First-principles data

## ScGaAl2O6 in Cm
DFT-PBEsol results
calculated bandgap: 3.83 eV

## NaCl-type thallous iodide
PBEsol0 results
calculated bandgap: 2.98 eV
experiment: TlI (Cmcm): band gap = 2.8 eV

## wurtzite cadmium(II) sulfide in P63mc
PW91 results
calculated bandgap: 1.08 eV
experiment: band gap = 2.42 eV (hexagonal)

## monoclinic AuInCl4 in C2/m, P = 0.5 GPa
DFT-HSE06 results
calculated bandgap: 2.23 eV

## tetragonal Ba2SrTi3O9 in P4mm, (001) biaxial strain, ε_∥ = -2.4%, ε_⊥ = 0
DFT-PBE results
calculated bandgap: 1.90 eV

## monoclinic ordered WS1.25Se0.75 in Pm, biaxially strained by -0.5% in the (001) plane
HSE06@PBE results
calculated bandgap: 1.31 eV

## TiInO3 in R3c
DFT-PBEsol results
calculated bandgap: 0.00 eV

## trigonal Pd2NiSi6 in P-3m1, at the lattice parameters of Co2NiSi6
DFT (LDA) results
calculated bandgap: 0.00 eV